DFT results

Compound  Space group  System  Method  Remark  Result  measured
NaCaGd2Y3O5Br2Cl4  Cm  -  r2SCAN  -  enthalpy of formation -2.96 eV atom⁻¹  -
Na5Cd4ReO10  C2/m, monoclinic  (1 5 1)-oriented surface  r2SCAN+rVV10  -  specific surface energy 0.73 J/m²  -
α′-Ga2S3  Cc, monoclinic  -  r2SCAN  -  mass density 3.56 g/cm3; energy relative to competing phases -32 meV per atom; cohesive energy Ec 3.72 eV atom⁻¹  density 3.6 g/cm³, cohesive energy 3.92 eV per atom (heats of formation)
ZrOS  P-62m, hexagonal  -  r2SCAN  -  net magnetic moment μ 0.00 μB per atom  -
Zn2Ti2O5  Cmc21  -  r2SCAN+U  -  net magnetic moment μ 0.00 μB per atom  -
Ge3O5  P21/c  -  r2SCAN  -  V/N 10.9 A^3/atom  -
NiPo  P4/nmm, tetragonal  (0 0 1)-oriented surface, treated as non-magnetic  r2SCAN+rVV10  -  work function φ 4.30 eV  -
Cu2NiF8  P21, monoclinic  -  r2SCAN+U  -  max. atomic moment 1.64 μ_B; Js 0.00 T; energy gain of the FM state over the most stable alternative spin configuration -107 meV per magnetic atom  -
Mn2WN3  Cm, monoclinic  (0 1 0)-oriented surface  r2SCAN  perhaps lowered by a distortion  specific surface energy 1.16 J/m²  -
CoThCl6  P42/mcm, tetragonal  -  r2SCAN+U+rVV10  the magnetic order is undecided  max. atomic moment 2.58 μ_B; Js 0.00 T; energy gain of the FM state over the most stable alternative spin configuration 0.0 meV per magnetic atom  -
Mn3RuN  P-4m2  -  PBEsol  -  V/N 10.6 A^3/atom  -
V2ZnSn2  Pcc2  -  r2SCAN  -  V/N 18.3 A^3/atom  -